First-principles data

Compound  Symmetry  Method  Volume [Å³/atom]
C1 Nb1 Ta1  P31m, No. 157  DFT (r2SCAN)  14